Simulation summary

crystal  system  functional  remark  result
amorphous gallium zinc oxide with an atomic Ga:Zn ratio of 1:1  mean spectrum of 8 random O atoms, defect-free quenched configuration #3, spectral broadening 1 eV, measured ZnO peak used as the energy calibration standard  LAK with a full core hole on r2SCAN geometries  such values missed their lab check; a learned potential made the glass  photon energy at which the O K-edge absorption cross section first reaches 0.25 Mb 532.43 eV; O K-edge XAS centroid (528–548 eV) 538.68 eV; energy of the sole O K-edge XANES peak 537.6 eV
amorphous Ga-Zn oxide (Ga:Zn = 1:2)  O atom (neighbours Ga at 1.87 Å (which has 4 O), Zn at 1.89 Å (4 O), Zn at 2.02 Å (4 O)), defect-free, quenched sample 4, rearranged to a lower form, 1 eV broadening, energy scale calibrated to ZnO's measured peak  r2SCAN with half a core hole  such values missed their lab check; a learned potential made the glass  photon energy at which the O K-edge absorption cross section first reaches 0.25 Mb 531.91 eV; O K-edge XAS centroid (528–548 eV) 538.69 eV; oxygen K-edge absorption peak energy (1st of 4 peaks) 534.4 eV; O K-edge XAS peak position (peak 2 of 4) 536.6 eV; O K-edge XANES peak position (peak 3 of 4) 539.8 eV; oxygen K-edge absorption peak energy (4th of 4 peaks) 543.4 eV
a-InGaZnO (In:Ga:Zn = 3:2:1)  O atom (neighbours Ga at 1.85 Å (which has 4 O), In at 2.15 Å (5 O), In at 2.28 Å (6 O)), defect-free quenched configuration #6, spectral broadening 1 eV, measured ZnO peak used as the energy calibration standard  r2SCAN with half a core hole  such values missed their lab check; a learned potential made the glass  photon energy at which the O K-edge absorption cross section first reaches 0.25 Mb 531.53 eV; O K-edge XAS centroid (528–548 eV) 538.37 eV; oxygen K-edge absorption peak energy (1st of 2 peaks) 533.3 eV; O K-edge XAS peak position (peak 2 of 2) 537.2 eV
a-InGaZnO (In:Ga:Zn = 2:3:1)  O atom (neighbours Ga at 1.84 Å (which has 4 O), In at 2.20 Å (6 O), In at 2.21 Å (5 O)), defect-free quenched configuration #6, spectral broadening 1 eV, measured ZnO peak used as the energy calibration standard  r2SCAN with a full core hole  such values missed their lab check; a learned potential made the glass  photon energy at which the O K-edge absorption cross section first reaches 0.25 Mb 531.70 eV; O K-edge XAS centroid (528–548 eV) 538.15 eV; oxygen K-edge absorption peak energy (1st of 4 peaks) 533.3 eV; O K-edge XAS peak position (peak 2 of 4) 536.7 eV; O K-edge XANES peak position (peak 3 of 4) 539.8 eV; oxygen K-edge absorption peak energy (4th of 4 peaks) 542.8 eV
amorphous indium gallium oxide with an atomic In:Ga ratio of 1:2  O atom (of a hydroxyl; neighbours Ga at 1.85 Å (which has 4 O), In at 2.20 Å (6 O); H at 1.003 Å; 1.0 Å from the defect) at interstitial H (charge +1; as a hydroxyl; nearest metals Ga at 2.4 Å, Ga at 2.5 Å, In at 2.6 Å, Ga at 2.9 Å and In at 3.3 Å), broadened by 1 eV, energy scale aligned to the experimental peak of ZnO  r2SCAN with a full core hole  such values missed their lab check; a learned potential made the glass; includes a lasting rearrangement of the glass  photon energy at which the O K-edge absorption cross section first reaches 0.25 Mb 533.31 eV; O K-edge XAS centroid (528–548 eV) 539.59 eV; oxygen K-edge absorption peak energy (1st of 3 peaks) 534.8 eV; O K-edge XAS peak position (peak 2 of 3) 538.9 eV; O K-edge XANES peak position (peak 3 of 3) 543.0 eV
amorphous In-Zn oxide (In:Zn = 1:5)  O atom (neighbours Zn at 1.90 Å (which has 4 O), Zn at 1.92 Å (4 O), Zn at 2.00 Å (3 O), Zn at 2.00 Å (4 O); 2.61 Å from the defect) at an O vacancy (charge 0; the missing O was bonded to 4 Zn; nearest metals Zn at 1.6 Å, Zn at 1.7 Å, Zn at 1.8 Å, Zn at 2.5 Å and In at 3.0 Å), 1 eV broadening, energy scale calibrated to ZnO's measured peak  r2SCAN with half a core hole  such values missed their lab check; a learned potential made the glass; it may ionize in a larger cell  photon energy at which the O K-edge absorption cross section first reaches 0.25 Mb 531.87 eV; O K-edge XAS centroid (528–548 eV) 538.94 eV; oxygen K-edge absorption peak energy (1st of 3 peaks) 533.7 eV; O K-edge XAS peak position (peak 2 of 3) 538.1 eV; O K-edge XANES peak position (peak 3 of 3) 545.3 eV
amorphous gallium zinc oxide with an atomic Ga:Zn ratio of 1:5  O atom (of a hydroxyl; neighbours Zn at 2.02 Å (which has 4 O), Zn at 2.11 Å (5 O), Zn at 2.12 Å (4 O); H at 0.968 Å; 0.97 Å from the defect) at interstitial H (charge +1; as a hydroxyl; nearest metals Zn at 2.3 Å, Zn at 2.4 Å, Zn at 2.5 Å, Zn at 2.7 Å and Zn at 2.7 Å), broadened by 1 eV, energy scale aligned to the experimental peak of ZnO  r2SCAN with a full core hole  such values missed their lab check; a learned potential made the glass; includes a lasting rearrangement of the glass  photon energy at which the O K-edge absorption cross section first reaches 0.25 Mb 533.34 eV; O K-edge XAS centroid (528–548 eV) 539.41 eV; oxygen K-edge absorption peak energy (1st of 2 peaks) 535.4 eV; O K-edge XAS peak position (peak 2 of 2) 540.4 eV
amorphous gallium zinc oxide with an atomic Ga:Zn ratio of 5:1  O atom (neighbours Ga at 1.86 Å (which has 4 O), Ga at 1.90 Å (5 O), Ga at 2.13 Å (5 O), Zn at 2.15 Å (3 O); 3.45 Å from the defect) at an O vacancy (charge 0; the missing O was bonded to 2 Ga and 1 Zn; nearest metals Zn at 1.6 Å, Ga at 1.7 Å, Ga at 1.7 Å, Ga at 3.2 Å and Ga at 3.7 Å), broadened by 1 eV, energy scale aligned to the experimental peak of ZnO  r2SCAN with a full core hole  such values missed their lab check; a learned potential made the glass  photon energy at which the O K-edge absorption cross section first reaches 0.25 Mb 532.38 eV; O K-edge XAS centroid (528–548 eV) 539.18 eV; oxygen K-edge absorption peak energy (1st of 2 peaks) 535.0 eV; O K-edge XAS peak position (peak 2 of 2) 541.3 eV